Relaxed structures from a DFT study of the ligand transfer F* + SiHCl(CH3)2 → Cl* + SiHF(CH3)2, which hands Cl to a top Hf atom (originally bonded to 5 F and 1 O) on amorphous HfO2 with 6.7 F per nm²

They can include metastable forms and reference structures, such as a clean host or a free molecule. Learned potentials proposed many of the starting structures, and made any amorphous part.

A slab (C2ClF8H13Hf28O55Si), relaxed in r2SCAN+rVV10 with the first 49 atoms held:
108
Lattice="11.0452 0 0 -0.3012 10.8186 0 0 0 30" pbc="T T F"
H 3.936 6.808 6
O 4.147 7.473 6.655
H 0.503 1.544 7.021
H 2.618 3.776 7.005
O 1.034 0.885 7.479
O 1.971 3.436 7.627
H 6.892 8.544 7.691
O 1.544 9.102 7.87
O 9.528 8.735 8.066
Hf 3.057 7.979 8.209
H 4.377 10.627 8.22
O 2.018 6.307 8.3
O 4.565 9.685 8.312
O 6.901 8.257 8.61
Hf -0.088 9.996 8.559
O 10.165 4.413 8.75
Hf 2.333 1.742 8.914
O 4.261 1.958 8.916
Hf 1.026 4.792 8.981
H 6.879 6.044 8.958
O 9.872 0.572 9.287
O 6.962 5.309 9.578
O 7.571 2.533 9.751
Hf 8.725 8.243 9.782
O 1.72 0.124 9.932
Hf 5.617 9.168 10.042
O 1.548 3.061 10.13
Hf 8.717 4.309 10.109
O 3.958 7.954 10.117
Hf 5.618 2.347 10.356
O 9.403 6.454 10.389
O 10.53 9.066 10.431
O 5.564 0.263 10.567
Hf 8.797 1.012 10.78
O 7.66 9.826 10.836
O 0.983 5.385 10.872
O 5.046 4.194 10.951
O 6.887 7.56 10.973
O 9.74 2.813 11.216
Hf 6.206 5.764 11.69
O 1.466 8.172 11.661
Hf 0.733 10.249 11.7
Hf -0.152 6.857 11.828
Hf 0.517 3.438 11.92
O 7.726 4.499 11.956
O 4.279 2.079 12.061
O 6.846 1.814 12.203
Hf 3.387 7.977 12.179
O 5.192 9.052 12.168
O 9.955 0.185 12.262
O 0.984 1.503 12.35
O 4.182 6.148 12.362
O 10.293 5.048 12.611
O 2.785 10.203 12.587
Hf 5.154 0.31 12.657
Hf 7.387 8.709 12.736
Hf 4.028 3.963 12.798
O 9.411 8.121 12.805
O 2.044 4.127 13.184
O 6.858 6.839 13.39
O 6.687 10.446 13.516
Hf 7.378 3.163 13.628
O 5.768 4.377 13.65
O 0.427 9.901 13.723
O 0.398 6.866 13.931
Hf 10.743 1.075 13.991
O -0.043 3.158 14.242
O 2.966 8.105 14.232
O 8.814 1.792 14.324
O 3.774 2.776 14.537
O 4.448 0.154 14.58
Hf 10.287 5.135 14.593
O 8.296 4.744 14.759
Hf 10.136 8.613 14.755
Hf 2.229 10.126 14.752
O 7.895 8.676 14.896
O 1.535 1.202 15.026
O 6.434 1.858 15.105
Hf 1.901 3.329 15.122
Hf 7.853 0.183 15.184
Hf 7.497 6.617 15.245
O 9.567 10.518 15.345
O 3.307 5.236 15.403
Hf 1.892 6.877 15.4
O 9.488 6.826 15.62
F 5.465 7.162 15.723
O 0.838 5.041 15.84
Hf 4.607 1.673 15.927
O 0.948 8.628 15.868
F 3.293 0.009 16.633
F 5.216 3.671 16.64
Hf 4.622 5.59 16.786
F 2.837 2.706 16.871
F 6.628 10.681 16.874
F 6.773 5.673 16.953
F 3.169 7.148 17.05
F 5.023 1.43 18.075
H 3.839 9.218 18.482
H 5.554 9.511 18.83
H 2.125 0.674 18.864
Cl 4.156 5.244 19.081
C 4.536 9.655 19.199
Si 4.496 0.627 19.453
C 2.73 1.097 19.668
H 2.613 2.181 19.659
H 4.435 9.117 20.145
H 5.376 1.226 20.482
H 2.356 0.719 20.623

A slab (C2ClF8H13Hf28O55Si), relaxed in r2SCAN+rVV10 with the first 49 atoms held:
108
Lattice="11.0452 0 0 -0.3012 10.8186 0 0 0 30" pbc="T T F"
H 3.936 6.808 6
O 4.147 7.473 6.655
H 0.503 1.544 7.021
H 2.618 3.776 7.005
O 1.034 0.885 7.479
O 1.971 3.436 7.627
H 6.892 8.544 7.691
O 1.544 9.102 7.87
O 9.528 8.735 8.066
Hf 3.057 7.979 8.209
H 4.377 10.627 8.22
O 2.018 6.307 8.3
O 4.565 9.685 8.312
O 6.901 8.257 8.61
Hf -0.088 9.996 8.559
O 10.165 4.413 8.75
Hf 2.333 1.742 8.914
O 4.261 1.958 8.916
Hf 1.026 4.792 8.981
H 6.879 6.044 8.958
O 9.872 0.572 9.287
O 6.962 5.309 9.578
O 7.571 2.533 9.751
Hf 8.725 8.243 9.782
O 1.72 0.124 9.932
Hf 5.617 9.168 10.042
O 1.548 3.061 10.13
Hf 8.717 4.309 10.109
O 3.958 7.954 10.117
Hf 5.618 2.347 10.356
O 9.403 6.454 10.389
O 10.53 9.066 10.431
O 5.564 0.263 10.567
Hf 8.797 1.012 10.78
O 7.66 9.826 10.836
O 0.983 5.385 10.872
O 5.046 4.194 10.951
O 6.887 7.56 10.973
O 9.74 2.813 11.216
Hf 6.206 5.764 11.69
O 1.466 8.172 11.661
Hf 0.733 10.249 11.7
Hf -0.152 6.857 11.828
Hf 0.517 3.438 11.92
O 7.726 4.499 11.956
O 4.279 2.079 12.061
O 6.846 1.814 12.203
Hf 3.387 7.977 12.179
O 5.192 9.052 12.168
O 9.957 0.185 12.261
O 0.986 1.503 12.347
O 4.183 6.147 12.362
O 10.292 5.047 12.609
O 2.788 10.202 12.586
Hf 5.15 0.308 12.657
Hf 7.385 8.711 12.737
Hf 4.026 3.965 12.796
O 9.41 8.12 12.804
O 2.042 4.13 13.184
O 6.852 6.841 13.392
O 6.681 10.443 13.522
Hf 7.373 3.162 13.63
O 5.765 4.374 13.653
O 0.429 9.901 13.721
O 0.397 6.866 13.93
Hf 10.747 1.077 13.987
O -0.044 3.159 14.24
O 2.968 8.104 14.232
O 8.815 1.795 14.323
O 3.772 2.78 14.534
O 4.448 0.154 14.583
Hf 10.286 5.134 14.59
O 8.296 4.743 14.755
Hf 10.137 8.612 14.752
Hf 2.228 10.124 14.755
O 7.897 8.675 14.895
O 1.537 1.205 15.019
O 6.433 1.846 15.13
Hf 1.899 3.331 15.122
Hf 7.863 0.189 15.185
Hf 7.499 6.617 15.243
O 9.573 10.519 15.336
O 3.309 5.238 15.407
Hf 1.893 6.874 15.399
O 9.488 6.824 15.619
F 5.472 7.176 15.745
O 0.837 5.041 15.839
Hf 4.586 1.676 15.93
O 0.949 8.627 15.866
F 3.282 0.019 16.628
F 5.198 3.667 16.665
Hf 4.624 5.596 16.791
F 2.834 2.704 16.87
F 6.776 5.655 16.941
F 6.774 10.671 16.94
F 3.161 7.145 17.05
F 5.11 1.358 18.047
H 5.356 9.126 18.22
H 3.626 9.338 18.53
C 4.622 9.468 18.951
Cl 4.21 5.308 19.101
Si 5.247 0.4 19.417
H 7.69 0.398 19.36
H 4.7 8.834 19.839
C 6.936 0.755 20.063
H 7.082 1.825 20.221
H 4.184 0.959 20.282
H 7.09 0.25 21.019
